Simulation summary

With r2SCAN+rVV10, we obtain for the etch step (*Si)SiBr3 + *Si-Br → *Si-*Si + SiBr4(g), where the two that stay were already bonded before the step (SiBr4 leaving, with a neighbour's Br; once the site has reacted with 2 HBr) on (2×1) Si(100) with Br on every dimer atom, one each (lateral cell area of 1.18 nm²) (remark: includes the strain of a crowded layer) a zero-point energy correction to the barrier height of -0.04 eV and a ΔZPE of reaction with the products at infinite separation of -0.04 eV.

Calculations on the etch step (*O)3Si(OH) + HF(g) → (*O)2SiF(OH) + *OH (HF breaking the Si-O back bond, with a neighbouring group of the surface as the proton's relay) on OH-covered amorphous SiO2 (4.1 nm⁻²) (site with one Si atom initially bonded to four O atoms (1.60, 1.63, 1.64, 1.64 Å), 1.45 nm² surface cell) with r2SCAN+rVV10 (remark: one patch of a glass that a learned potential made; one site of one small amorphous model; the saddle covers only a later part of the step; the surface is metastable, as it has a lower form) yield a ZPE correction to the activation energy from the adsorbed state of -0.05 eV and a ZPE(TS) − ZPE(separated reactants) of 0.03 eV.